Simulation summary

HSE06 hybrid DFT run on MnZr2N3 (Immm) finished: theoretical band gap = 0.00 eV
r2SCAN+rVV10 run on C15H14N2OS2 (#2) finished: electrons per atom (filled shells, N 2p) = 3.4, band centre from the valence band top (filled shells, N 2p) = -6.48 eV, electrons per atom (filled shells, S 3p) = 4.1, band centre from the valence band top (filled shells, S 3p) = -2.26 eV
r2SCAN meta-GGA run on Ca3Au4Al7 (C2/m) finished: states at the Fermi level per eV per atom of its element (Ca 3d) = 0.42, states at the Fermi level per eV per atom of its element (Au 5d) = 0.068, states at the Fermi level per eV per atom of its element (Al 3p) = 0.35
r2SCAN meta-GGA run on Sc2Ag2Ga3 (#63) finished: colour CIELAB (L*) = 78, colour CIELAB (a*) = -1, colour CIELAB (b*) = 11, colour CIELAB (C*) = 11
r2SCAN meta-GGA run on Rb2Tl4O7 (#162) finished: electron mass (in the ab plane) = 0.20 m_e, electron mass (along c) = 0.21 m_e
r2SCAN+rVV10 run on FrRb2TaTe4 (I-42m) finished: mean electron mass = 0.89 electron masses
r2SCAN meta-GGA run on Ba3Pt2Zn2 (#71) finished: permittivity at 633 nm (ε1) = -2.5, permittivity at 633 nm (ε2) = 16
r2SCAN+rVV10 run on CoPtS4 (#12) finished: mean Bader basin volume (Co) = 9.2 Å³, mean Bader basin volume (Pt) = 15.6 Å³, mean Bader basin volume (S) = 18.3 Å³
r2SCAN meta-GGA run on Ca2Rh4ZnAs3 (P-4m2) finished: colour CIELAB (L*) = 79, colour CIELAB (a*) = 1, colour CIELAB (b*) = 4, colour CIELAB (C*) = 4
r2SCAN+rVV10 run on LaYCu2Bi4 (P4mm) finished: theoretical band gap with spin-orbit coupling = 0.00 eV
r2SCAN meta-GGA run on Gd2Co3Ga9 (#63) finished: states at the Fermi level = 0.35 per eV per atom
r2SCAN meta-GGA run on Ba3AgSn3 (#12) finished: volume = 36.5 Å³ per atom